Simulation summary

When gaseous W(CO)5(thf) (name: pentacarbonyl(tetrahydrofuran)tungsten) is calculated with ωB97M-V//ωB97X-D3(BJ), the C 2p share of the extra electron's orbital in the fragmented anion is 45 %, the O 2p share of the extra electron's orbital in the fragmented anion is 20 %, the W 5d share of the extra electron's orbital in the fragmented anion is 20 %, the share of the extra electron's orbital in the fragmented anion that lies outside the free atoms' occupied shells is 8 % and the root-mean-square radius of the extra electron's orbital in the fragmented anion is 2.2 Å.